Relaxed structures from a DFT study of HCOOH adsorbed on aminated monoclinic HfO2(001), with 3.8 bridging NH2 and 3.8 bridging OH per nm²

They can include metastable forms and reference structures, such as a clean host or a free molecule. Learned potentials proposed many of the starting structures, and made any amorphous part.

A slab (CH26Hf32N8O66), relaxed in r2SCAN+rVV10 with the first 40 atoms held:
133
Lattice="10.179 0 0 0 10.3684 0 0 0 29" pbc="T T F"
H 4.284 1.05 5.001
H 9.373 1.047 5
H 4.287 6.232 5
H 9.374 6.232 5.001
H 3.098 2.048 5.49
H 8.188 2.046 5.488
H 3.101 7.231 5.486
H 8.187 7.23 5.488
N 3.767 1.36 5.815
N 8.857 1.359 5.814
N 3.769 6.543 5.813
N 8.856 6.543 5.814
O 4.429 3.962 6.258
O 9.518 3.962 6.258
O 4.428 9.146 6.258
O 9.518 9.146 6.258
H 0.518 0.019 6.366
H 5.608 0.019 6.365
H 0.519 5.203 6.365
H 5.607 5.203 6.369
O 1.145 0.739 6.639
O 6.234 0.739 6.64
O 1.146 5.925 6.638
O 6.234 5.923 6.642
Hf 2.993 4.974 7.156
Hf 8.082 4.974 7.157
Hf 2.992 10.159 7.157
Hf 8.082 10.158 7.157
Hf 5.071 2.413 7.383
Hf 10.161 2.412 7.382
Hf 5.071 7.597 7.383
Hf 10.16 7.596 7.383
O 1.775 3.385 7.637
O 6.864 3.384 7.637
O 1.775 8.568 7.637
O 6.864 8.569 7.637
O 3.574 1.24 8.471
O 8.664 1.239 8.471
O 3.574 6.424 8.47
O 8.663 6.423 8.471
O 4.043 3.899 8.774
O 9.126 3.896 8.779
O 4.039 9.08 8.769
O 9.128 9.08 8.77
O 0.783 1.692 9.323
O 5.87 1.694 9.328
O 0.781 6.874 9.325
O 5.87 6.875 9.336
Hf 2.465 2.777 9.652
Hf 7.548 2.782 9.664
Hf 2.465 7.957 9.652
Hf 7.556 7.96 9.656
Hf 4.7 0.218 10.101
Hf 9.782 0.227 10.105
Hf 4.709 5.401 10.121
Hf 9.786 5.407 10.108
O 1.323 4.305 10.359
O 6.419 4.306 10.383
O 1.317 9.485 10.356
O 6.411 9.484 10.36
O 3.131 1.332 11.038
O 8.211 1.338 11.048
O 3.129 6.516 11.06
O 8.213 6.516 11.058
O 3.627 3.836 11.326
O 8.72 3.849 11.35
O 3.618 9.02 11.318
O 8.711 9.023 11.319
O 0.336 0.876 12
O 5.431 0.859 12.004
O 5.424 6.038 12.042
O 0.349 6.058 11.998
Hf 2.054 10.148 12.242
Hf 2.049 4.942 12.261
Hf 7.169 4.955 12.311
Hf 7.15 10.13 12.26
Hf 4.311 2.396 12.706
Hf 9.373 2.411 12.732
Hf 4.267 7.576 12.717
Hf 9.361 7.567 12.716
O 0.923 3.431 13
O 6.013 3.447 13.02
O 0.878 8.675 13.026
O 5.955 8.653 13.021
O 2.728 1.272 13.595
O 7.797 1.276 13.61
O 7.799 6.478 13.642
O 2.672 6.446 13.653
O 3.212 3.926 13.883
O 3.169 9.128 13.877
O 8.26 9.124 13.878
O 8.305 3.966 13.963
O 4.974 1.809 14.74
O 10.074 1.767 14.724
O 4.895 7.019 14.744
O 10.063 7 14.685
Hf 1.641 7.986 14.924
Hf 1.69 2.714 14.952
Hf 6.794 2.752 14.983
Hf 6.726 7.94 14.964
Hf 3.763 0.207 15.209
Hf 8.833 0.189 15.216
Hf 3.793 5.336 15.195
Hf 8.832 5.461 15.4
O 0.507 4.337 15.6
O 5.604 4.449 15.619
O 0.531 9.633 15.687
O 5.607 9.638 15.708
H 6.229 5.214 15.899
H 1.077 5.018 15.996
H 1.153 10.351 15.986
H 6.24 10.352 15.992
O 2.333 1.205 16.134
O 7.412 1.196 16.135
O 7.191 6.366 16.103
O 2.306 6.389 16.177
N 8.08 8.945 16.52
N 2.971 8.97 16.517
N 2.987 3.827 16.555
N 7.995 3.792 16.598
H 8.742 8.243 16.839
H 3.677 8.308 16.819
H 3.655 3.129 16.863
H 8.661 3.112 16.947
H 2.011 6.294 17.152
O 9.681 6.202 17.287
H 7.561 9.232 17.343
H 2.459 4.091 17.381
H 7.459 4.106 17.4
H 2.481 9.274 17.352
C 0.126 5.89 18.343
O 1.363 5.905 18.484
H 9.692 5.596 19.215

A slab (CH26Hf32N8O66), relaxed in r2SCAN+rVV10 with the first 40 atoms held:
133
Lattice="10.179 0 0 0 10.3684 0 0 0 29" pbc="T T F"
H 4.284 1.05 5.001
H 9.373 1.047 5
H 4.287 6.232 5
H 9.374 6.232 5.001
H 3.098 2.048 5.49
H 8.188 2.046 5.488
H 3.101 7.231 5.486
H 8.187 7.23 5.488
N 3.767 1.36 5.815
N 8.857 1.359 5.814
N 3.769 6.543 5.813
N 8.856 6.543 5.814
O 4.429 3.962 6.258
O 9.518 3.962 6.258
O 4.428 9.146 6.258
O 9.518 9.146 6.258
H 0.518 0.019 6.366
H 5.608 0.019 6.365
H 0.519 5.203 6.365
H 5.607 5.203 6.369
O 1.145 0.739 6.639
O 6.234 0.739 6.64
O 1.146 5.925 6.638
O 6.234 5.923 6.642
Hf 2.993 4.974 7.156
Hf 8.082 4.974 7.157
Hf 2.992 10.159 7.157
Hf 8.082 10.158 7.157
Hf 5.071 2.413 7.383
Hf 10.161 2.412 7.382
Hf 5.071 7.597 7.383
Hf 10.16 7.596 7.383
O 1.775 3.385 7.637
O 6.864 3.384 7.637
O 1.775 8.568 7.637
O 6.864 8.569 7.637
O 3.574 1.24 8.471
O 8.664 1.239 8.471
O 3.574 6.424 8.47
O 8.663 6.423 8.471
O 4.036 3.896 8.779
O 9.132 3.899 8.775
O 4.038 9.081 8.77
O 9.129 9.079 8.77
O 0.781 1.693 9.327
O 5.872 1.692 9.325
O 0.781 6.874 9.335
O 5.871 6.875 9.326
Hf 2.459 2.782 9.664
Hf 7.554 2.777 9.653
Hf 2.466 7.96 9.655
Hf 7.554 7.957 9.653
Hf 4.692 0.228 10.106
Hf 9.789 0.219 10.101
Hf 4.696 5.408 10.108
Hf 9.799 5.401 10.121
O 1.329 4.305 10.384
O 6.413 4.306 10.359
O 1.321 9.483 10.36
O 6.407 9.486 10.356
O 3.122 1.339 11.048
O 8.221 1.332 11.038
O 3.124 6.516 11.057
O 8.219 6.516 11.06
O 8.717 3.837 11.326
O 3.621 9.023 11.32
O 8.707 9.021 11.319
O 3.63 3.85 11.35
O 0.342 0.86 12.003
O 5.425 0.876 12
O 0.335 6.039 12.042
O 5.439 6.059 11.998
Hf 7.144 10.149 12.242
Hf 7.138 4.943 12.261
Hf 2.08 4.956 12.312
Hf 2.061 10.131 12.26
Hf 4.284 2.412 12.733
Hf 9.401 2.397 12.706
Hf 4.272 7.568 12.716
Hf 9.357 7.577 12.717
O 0.923 3.448 13.021
O 6.012 3.432 13.001
O 0.865 8.655 13.021
O 5.967 8.675 13.026
O 2.708 1.278 13.611
O 7.818 1.273 13.595
O 2.709 6.479 13.642
O 7.762 6.447 13.653
O 8.301 3.927 13.883
O 3.171 9.125 13.878
O 8.258 9.129 13.878
O 3.216 3.967 13.964
O 4.984 1.768 14.724
O 10.063 1.81 14.74
O 4.974 7.001 14.686
O 9.985 7.02 14.743
Hf 6.731 7.987 14.924
Hf 6.779 2.715 14.953
Hf 1.705 2.753 14.984
Hf 1.637 7.941 14.964
Hf 3.743 0.19 15.216
Hf 8.853 0.208 15.209
Hf 8.882 5.337 15.196
Hf 3.743 5.463 15.401
O 5.596 4.338 15.602
O 0.514 4.45 15.62
O 0.517 9.639 15.708
O 5.62 9.634 15.687
H 1.139 5.215 15.9
H 6.165 5.018 16.001
H 1.151 10.354 15.992
H 6.242 10.352 15.986
O 2.323 1.197 16.135
O 7.423 1.207 16.135
O 2.102 6.367 16.103
O 7.396 6.391 16.176
N 2.99 8.946 16.52
N 8.061 8.972 16.518
N 2.906 3.794 16.599
N 8.076 3.829 16.555
H 3.652 8.244 16.839
H 8.767 8.31 16.819
H 3.573 3.115 16.947
H 8.744 3.131 16.863
H 7.101 6.3 17.153
O 4.59 6.208 17.289
H 2.47 9.233 17.343
H 2.37 4.108 17.401
H 7.548 4.092 17.382
H 7.571 9.276 17.352
C 5.218 5.933 18.353
O 6.456 5.939 18.485
H 4.608 5.683 19.24

A slab (CH26Hf32N8O66), relaxed in r2SCAN+rVV10 with the first 40 atoms held:
133
Lattice="10.179 0 0 0 10.3684 0 0 0 29" pbc="T T F"
H 4.284 1.05 5.001
H 9.373 1.047 5
H 4.287 6.232 5
H 9.374 6.232 5.001
H 3.098 2.048 5.49
H 8.188 2.046 5.488
H 3.101 7.231 5.486
H 8.187 7.23 5.488
N 3.767 1.36 5.815
N 8.857 1.359 5.814
N 3.769 6.543 5.813
N 8.856 6.543 5.814
O 4.429 3.962 6.258
O 9.518 3.962 6.258
O 4.428 9.146 6.258
O 9.518 9.146 6.258
H 0.518 0.019 6.366
H 5.608 0.019 6.365
H 0.519 5.203 6.365
H 5.607 5.203 6.369
O 1.145 0.739 6.639
O 6.234 0.739 6.64
O 1.146 5.925 6.638
O 6.234 5.923 6.642
Hf 2.993 4.974 7.156
Hf 8.082 4.974 7.157
Hf 2.992 10.159 7.157
Hf 8.082 10.158 7.157
Hf 5.071 2.413 7.383
Hf 10.161 2.412 7.382
Hf 5.071 7.597 7.383
Hf 10.16 7.596 7.383
O 1.775 3.385 7.637
O 6.864 3.384 7.637
O 1.775 8.568 7.637
O 6.864 8.569 7.637
O 3.574 1.24 8.471
O 8.664 1.239 8.471
O 3.574 6.424 8.47
O 8.663 6.423 8.471
O 4.039 3.898 8.774
O 9.128 3.897 8.774
O 4.038 9.082 8.774
O 9.127 9.081 8.774
O 0.782 1.69 9.328
O 5.872 1.69 9.328
O 0.782 6.875 9.328
O 5.871 6.875 9.329
Hf 2.464 2.777 9.657
Hf 7.554 2.776 9.657
Hf 2.464 7.96 9.657
Hf 7.553 7.96 9.657
Hf 4.699 0.222 10.109
Hf 9.787 0.223 10.109
Hf 4.697 5.407 10.112
Hf 9.787 5.407 10.11
O 1.322 4.303 10.367
O 6.409 4.3 10.369
O 1.32 9.483 10.367
O 6.41 9.483 10.37
O 3.128 1.332 11.044
O 8.217 1.333 11.046
O 8.218 6.518 11.046
O 3.126 6.517 11.052
O 3.625 3.839 11.331
O 8.715 3.84 11.329
O 3.625 9.022 11.331
O 8.714 9.024 11.332
O 0.34 0.867 12.011
O 5.43 0.869 12.013
O 0.339 6.054 12.017
O 5.428 6.054 12.018
Hf 2.056 4.949 12.27
Hf 7.147 4.949 12.269
Hf 2.059 10.139 12.263
Hf 7.146 10.133 12.271
Hf 4.294 2.404 12.72
Hf 9.377 2.401 12.72
Hf 4.286 7.585 12.726
Hf 9.373 7.586 12.721
O 0.903 3.455 13.019
O 5.985 3.468 13.034
O 0.892 8.656 13.035
O 5.977 8.653 13.037
O 2.715 1.28 13.607
O 7.798 1.277 13.611
O 2.701 6.461 13.63
O 7.799 6.463 13.608
O 3.195 3.944 13.899
O 8.28 3.94 13.899
O 3.185 9.129 13.899
O 8.275 9.123 13.902
O 10.054 1.813 14.746
O 4.962 1.823 14.755
O 4.95 7.006 14.761
O 10.056 7.006 14.754
Hf 1.683 2.747 14.978
Hf 6.774 2.761 14.994
Hf 6.764 7.947 14.993
Hf 1.673 7.964 14.973
Hf 3.755 0.217 15.227
Hf 8.837 0.215 15.229
Hf 3.758 5.386 15.23
Hf 8.834 5.401 15.226
O 0.525 4.442 15.646
O 5.612 4.46 15.679
O 0.527 9.638 15.688
O 5.611 9.64 15.696
H 1.149 5.157 15.925
H 6.232 5.174 15.99
H 1.146 10.356 15.992
H 6.233 10.355 15.997
O 2.313 1.218 16.133
O 7.404 1.226 16.136
O 7.393 6.411 16.129
O 2.304 6.413 16.162
N 2.98 3.821 16.556
N 8.072 3.831 16.555
N 2.977 9.002 16.552
N 8.066 9.01 16.558
H 3.661 3.132 16.856
H 8.748 3.15 16.881
H 3.663 8.329 16.874
H 8.73 8.316 16.882
H 2.457 4.074 17.389
H 7.599 4.169 17.387
H 2.476 9.319 17.374
H 7.553 9.315 17.378
H 9.934 6.523 17.584
H 1.826 6.193 17.666
O 1.43 5.851 18.529
C 0.11 5.958 18.482
O 9.532 5.524 19.3

A slab (CH26Hf32N8O66), relaxed in r2SCAN+rVV10 with the first 40 atoms held:
133
Lattice="10.179 0 0 0 10.3684 0 0 0 29" pbc="T T F"
H 4.284 1.05 5.001
H 9.373 1.047 5
H 4.287 6.232 5
H 9.374 6.232 5.001
H 3.098 2.048 5.49
H 8.188 2.046 5.488
H 3.101 7.231 5.486
H 8.187 7.23 5.488
N 3.767 1.36 5.815
N 8.857 1.359 5.814
N 3.769 6.543 5.813
N 8.856 6.543 5.814
O 4.429 3.962 6.258
O 9.518 3.962 6.258
O 4.428 9.146 6.258
O 9.518 9.146 6.258
H 0.518 0.019 6.366
H 5.608 0.019 6.365
H 0.519 5.203 6.365
H 5.607 5.203 6.369
O 1.145 0.739 6.639
O 6.234 0.739 6.64
O 1.146 5.925 6.638
O 6.234 5.923 6.642
Hf 2.993 4.974 7.156
Hf 8.082 4.974 7.157
Hf 2.992 10.159 7.157
Hf 8.082 10.158 7.157
Hf 5.071 2.413 7.383
Hf 10.161 2.412 7.382
Hf 5.071 7.597 7.383
Hf 10.16 7.596 7.383
O 1.775 3.385 7.637
O 6.864 3.384 7.637
O 1.775 8.568 7.637
O 6.864 8.569 7.637
O 3.574 1.24 8.471
O 8.664 1.239 8.471
O 3.574 6.424 8.47
O 8.663 6.423 8.471
O 4.039 3.896 8.77
O 9.128 3.895 8.77
O 4.043 9.082 8.772
O 9.124 9.082 8.78
O 0.777 1.694 9.332
O 5.876 1.687 9.329
O 0.781 6.878 9.328
O 5.871 6.876 9.325
Hf 2.464 2.774 9.651
Hf 7.557 2.775 9.659
Hf 2.465 7.962 9.653
Hf 7.548 7.966 9.66
Hf 4.71 0.218 10.114
Hf 9.784 0.223 10.115
Hf 4.694 5.408 10.103
Hf 9.788 5.406 10.105
O 1.323 4.304 10.355
O 6.408 4.298 10.359
O 1.323 9.494 10.352
O 6.417 9.485 10.388
O 3.134 1.331 11.045
O 3.128 6.518 11.042
O 8.214 6.521 11.043
O 8.207 1.333 11.078
O 3.618 3.839 11.322
O 8.714 3.834 11.319
O 3.631 9.022 11.322
O 8.713 9.031 11.346
O 0.334 0.857 12.016
O 5.439 0.87 12.024
O 0.328 6.041 12.011
O 5.437 6.058 11.996
Hf 7.156 4.962 12.243
Hf 2.048 4.945 12.259
Hf 2.052 10.119 12.259
Hf 7.163 10.14 12.309
Hf 4.26 2.387 12.703
Hf 9.376 2.39 12.735
Hf 4.3 7.583 12.712
Hf 9.377 7.592 12.724
O 0.885 3.464 13.019
O 5.955 3.489 13.024
O 0.92 8.605 12.984
O 6.006 8.643 13.032
O 2.69 1.265 13.598
O 2.724 6.447 13.597
O 7.798 6.463 13.606
O 7.78 1.279 13.711
O 3.178 3.925 13.897
O 8.258 3.951 13.865
O 3.194 9.109 13.88
O 8.316 9.139 13.952
O 4.941 1.814 14.719
O 10.044 1.834 14.719
O 4.974 6.98 14.732
O 10.065 6.977 14.735
Hf 6.708 2.811 14.913
Hf 1.7 7.904 14.949
Hf 1.679 2.751 14.995
Hf 6.779 7.934 14.982
Hf 3.729 0.201 15.209
Hf 3.756 5.385 15.217
Hf 8.843 5.389 15.207
Hf 8.893 0.239 15.352
O 0.552 9.6 15.55
O 0.52 4.444 15.697
O 5.627 4.463 15.694
O 5.564 9.581 15.664
H 1.146 5.16 15.988
H 6.256 5.181 15.992
H 1.107 10.277 16.006
H 6.163 10.301 15.986
O 2.337 1.234 16.13
O 2.325 6.387 16.128
O 7.414 6.38 16.134
O 7.178 1.19 16.192
N 8.081 3.743 16.48
N 2.948 8.993 16.54
N 2.993 3.821 16.559
N 8.014 8.982 16.579
H 8.828 3.1 16.726
H 3.637 3.112 16.888
H 3.616 8.314 16.884
H 8.7 8.3 16.884
H 7.338 1.294 17.197
O 9.669 0.925 17.308
H 7.615 3.986 17.347
H 2.418 9.308 17.345
H 2.476 4.138 17.371
H 7.506 9.247 17.417
C 9.106 1.132 18.43
O 7.887 1.286 18.618
H 9.785 1.188 19.298

A slab (CH26Hf32N8O66), relaxed in r2SCAN+rVV10 with the first 40 atoms held:
133
Lattice="10.179 0 0 0 10.3684 0 0 0 29" pbc="T T F"
H 4.284 1.05 5.001
H 9.373 1.047 5
H 4.287 6.232 5
H 9.374 6.232 5.001
H 3.098 2.048 5.49
H 8.188 2.046 5.488
H 3.101 7.231 5.486
H 8.187 7.23 5.488
N 3.767 1.36 5.815
N 8.857 1.359 5.814
N 3.769 6.543 5.813
N 8.856 6.543 5.814
O 4.429 3.962 6.258
O 9.518 3.962 6.258
O 4.428 9.146 6.258
O 9.518 9.146 6.258
H 0.518 0.019 6.366
H 5.608 0.019 6.365
H 0.519 5.203 6.365
H 5.607 5.203 6.369
O 1.145 0.739 6.639
O 6.234 0.739 6.64
O 1.146 5.925 6.638
O 6.234 5.923 6.642
Hf 2.993 4.974 7.156
Hf 8.082 4.974 7.157
Hf 2.992 10.159 7.157
Hf 8.082 10.158 7.157
Hf 5.071 2.413 7.383
Hf 10.161 2.412 7.382
Hf 5.071 7.597 7.383
Hf 10.16 7.596 7.383
O 1.775 3.385 7.637
O 6.864 3.384 7.637
O 1.775 8.568 7.637
O 6.864 8.569 7.637
O 3.574 1.24 8.471
O 8.664 1.239 8.471
O 3.574 6.424 8.47
O 8.663 6.423 8.471
O 4.034 3.894 8.777
O 9.131 3.894 8.774
O 4.035 9.082 8.781
O 9.132 9.081 8.771
O 0.784 1.69 9.327
O 5.872 1.69 9.324
O 0.785 6.872 9.328
O 5.874 6.873 9.318
Hf 7.551 7.965 9.649
Hf 2.46 2.778 9.661
Hf 7.556 2.77 9.652
Hf 2.46 7.966 9.664
Hf 4.693 0.23 10.114
Hf 9.797 0.218 10.112
Hf 4.694 5.413 10.102
Hf 9.797 5.4 10.109
O 1.325 4.293 10.386
O 6.403 4.289 10.361
O 1.328 9.488 10.379
O 6.406 9.495 10.356
O 8.229 1.335 11.049
O 8.224 6.516 11.034
O 3.119 1.343 11.063
O 3.125 6.522 11.053
O 3.625 3.85 11.349
O 8.714 3.836 11.332
O 8.706 9.029 11.315
O 3.626 9.043 11.352
O 0.349 0.863 12.023
O 5.432 0.893 12.009
O 0.346 6.043 12.012
O 5.439 6.064 11.973
Hf 7.13 4.933 12.252
Hf 2.071 4.952 12.299
Hf 2.077 10.143 12.301
Hf 7.141 10.14 12.259
Hf 4.27 2.414 12.732
Hf 9.382 2.39 12.72
Hf 4.3 7.58 12.719
Hf 9.356 7.57 12.677
O 0.901 3.46 13.049
O 0.89 8.635 13.003
O 6 8.646 12.996
O 5.971 3.47 13.051
O 2.726 1.296 13.65
O 7.801 1.268 13.617
O 7.791 6.436 13.579
O 2.712 6.487 13.626
O 8.266 3.913 13.895
O 8.292 9.115 13.888
O 3.195 3.977 13.961
O 3.17 9.156 13.968
O 5.015 6.934 14.628
O 4.967 1.781 14.741
O 10.051 1.785 14.748
O 9.999 6.992 14.679
Hf 1.602 7.916 14.914
Hf 6.798 7.884 14.942
Hf 6.769 2.749 14.973
Hf 1.673 2.756 14.998
Hf 8.852 0.186 15.229
Hf 8.839 5.36 15.207
Hf 3.793 0.255 15.324
Hf 3.716 5.494 15.344
O 5.639 9.539 15.632
O 0.477 4.4 15.698
O 5.569 4.39 15.727
O 0.558 9.586 15.725
H 1.103 5.172 15.937
H 6.265 10.25 15.923
H 6.185 5.1 16.036
H 1.18 10.328 16.006
O 7.379 1.181 16.137
O 2.041 6.343 16.061
O 7.419 6.371 16.122
O 2.233 1.156 16.15
N 8.049 3.786 16.55
O 3.154 8.691 16.526
N 8.101 8.965 16.546
N 2.942 3.822 16.592
H 8.727 3.11 16.881
H 3.71 3.228 16.876
H 8.771 8.27 16.854
O 4.296 6.842 17.183
C 3.896 8.001 17.32
H 5.558 1.28 17.448
H 2.423 4.075 17.426
H 7.54 4.12 17.36
H 7.57 9.231 17.367
N 4.628 0.863 17.506
H 3.975 1.51 17.932
H 4.712 0.068 18.13
H 4.201 8.521 18.245
